Compound & Space group & System & Theory & Average surface stress (f$_{xx}$ + f$_{yy}$)/2 (positive in tension) [N/m] \\
\hline
AgBSe$_2$ (01-1) & P-1 & Se-terminated, with Ag beneath & r²SCAN+rVV10 & -0.1 \\
B$_6$Er$_2$Re (100) & Pbam & B-terminated, with a half layer of B and Er beneath & r²SCAN & 1.3 \\
α-CeIr$_2$Si$_2$ (103) & - & Ir-terminated, with Si, pattern: 1 of 2 that end so beneath & r²SCAN & -1.2 \\
K2SnCl4·H2O & Pnma & (011) surface, ending in K over ClH & r²SCAN & 0.1 \\
half-Heusler BiPtSc (110) & - & BiPtSc-terminated, with BiPtSc beneath & r²SCAN & 1.4 \\
B$_6$ScTa$_4$ (021) & Cmmm & terminated by a half layer of Sc, with Ta beneath & r²SCAN & 3.8 \\
Pd$_2$ScZn$_2$ (001) & C2/m & Zn-terminated, with Pd beneath & r²SCAN & 1.5 \\
AgSiY (10-10) & P-62m & terminated by a half layer of AgSiY, with Ag beneath & r²SCAN & 0.3 \\